First-principles data

## Cu4Hg2SnGeTe8 in Amm2
MACE-MPA-0 (machine-learned potential) results
formation energy: -0.16 eV/atom

## rhombohedral intermetallic Nb3Ru4Al in R-3m, rhombohedral
DFT-r2SCAN results
formation energy: -0.48 eV/atom